DFT results

formula; space group; system; method; electron affinity χ [eV]
BaAgTeF(101) surface; P4/nmm; Te termination above AgF, from the bulk band edges; r2SCAN+rVV10; 2.72
K2AgF4; P21/c; (10-2) surface, ending in K over F and F, from the bulk band edges; DFT (r2SCAN); 4.08